Computed values

A surface Cl atom (bonded to O of the adsorbate; 0.3 Å above the adsorbate-free surface's top heavy atom) beside reacted atomic O (turned into ClO (with Cl from the slab, on Si)) on Cl-covered α-cristobalite SiO2(101) (Cl coverage = 4.9 nm⁻²) (coverage 0.61 per nm²) was studied in r2SCAN+rVV10 (remark: other products may be lower), where its surface–adsorbate Cl–O bond length equals 1.69 Å.

Within r2SCAN+rVV10, a Cl atom (bonded to O of the surface) of reacted Cl2 (split into Cl (on O) and Cl (on Zr)) on bare monoclinic ZrO2(-111) (coverage 0.75 per nm²) (remark: other products may be lower) is found to have a d(Cl–O_surf) of 1.68 Å and a z − z(top heavy atom of the adsorbate-free surface) of 1.5 Å.